First-principles data

[r2SCAN+rVV10] amorphous HfO2 with 6.7 OH per nm², reaction tBuCOOH → O2CtBu* + H* (by O-H scission; tBuCOOH = pivalic acid), 1.19 nm² cell (remark: an unconfirmed saddle; one patch of a glass that a learned potential made; other bonds change too): Bader atomic charge of the Hf atom taking part in the reaction, at the transition state = 2.74 e, Bader atomic charge of the H atom taking part in the reaction, at the transition state = 0.66 e
[r2SCAN+rVV10] amorphous Si3N4 with 4.3 NH2 and 4.3 NH per nm², reaction N-H* + Hf(NMe2)4 → N-Hf(NMe2)3* + HNMe2 (Hf(NMe2)4 = tetrakis(dimethylamido)hafnium) at a full inhibitor layer of butanal (bound by butanal → C4H8O*; 0.9 per nm²), 1.16 nm² cell (remark: one patch of a glass that a learned potential made; the slab has a lower form): Bader atomic charge of the Hf atom taking part in the reaction, at the transition state = 2.50 e
[r2SCAN+rVV10] amorphous SiO2 with 4.1 OH per nm², reaction O-H* + HfCl4 → O-HfCl3* + HCl at a full inhibitor layer of benzotriazole (bound by benzotriazole + OH* → C6H4N3* + H2O; 2.1 per nm²), 1.45 nm² cell (remark: one patch of a glass that a learned potential made; the slab has a lower form): Bader atomic charge of the Hf atom taking part in the reaction, at the transition state = 2.51 e, Bader atomic charge of the Cl atom taking part in the reaction, at the transition state = -0.56 e
[r2SCAN+rVV10] clean Cu(111) surface, reaction Hf(NMe2)4 → Hf(NMe2)3* + NMe2* (Hf(NMe2)4 = tetrakis(dimethylamido)hafnium) at a full inhibitor layer of hexafluoroacetylacetone (enol) (bound by Hhfac → C5HO2F6* + ½ H2; 2.7 per nm²), less one molecule per cell,, 1.48 nm² supercell (remark: the inhibitors move aside, over an unknown barrier): Bader atomic charge of the Hf atom taking part in the reaction, at the transition state = 2.26 e, Bader atomic charge of the N atom taking part in the reaction, at the transition state = -1.12 e
[r2SCAN+rVV10] clean W(110) surface, reaction HfCl4 → HfCl3* + Cl* at a full inhibitor layer of 1-hexyne (bound by BuCCH → C6H9* + ½ H2; 5.4 per nm²), 1.48 nm² supercell (remark: the inhibitors move aside, over an unknown barrier): Bader atomic charge of the Hf atom taking part in the reaction, at the transition state = 2.17 e, Bader atomic charge of the Cl atom taking part in the reaction, at the transition state = -0.66 e
[r2SCAN+rVV10] HfF4(100) with one added HfF4 unit, ligand transfer F* + HCl → Cl* + HF, which hands Cl to the added Hf atom (originally bonded to 6 F), 1.52 nm² surface cell: q_TS(Hf) of the reacting atom (Bader) = 2.87 e, q_TS(F) of the reacting atom (Bader) = -0.70 e, q_TS(H) of the reacting atom (Bader) = 0.54 e, q_TS(Cl) of the reacting atom (Bader) = -0.52 e
[r2SCAN+rVV10] clean Ru(0001) surface, reaction Hf(OtBu)4 → Hf(OtBu)3* + OtBu* (Hf(OtBu)4 = tetrakis(tert-butoxo)hafnium) at a full inhibitor layer of trimethoxy(propyl)silane (bound by Si(nPr)(OMe)3 → SiC6H15O3* + ½ H2; 1.9 per nm²), less one molecule per cell,, 1.57 nm² supercell: Bader atomic charge of the Hf atom taking part in the reaction, at the transition state = 2.42 e, Bader atomic charge of the O atom taking part in the reaction, at the transition state = -1.10 e